{"formula": "Sr4O2TeSe", "sg": "Amm2", "xc": "HSE06 hybrid DFT", "computed direct band gap [eV]": 2.421, "median optical transition energy [eV]": 6.504}
{"formula": "GeIn2S4", "sg": "C2/m", "xc": "MS2", "computed direct band gap [eV]": 1.357}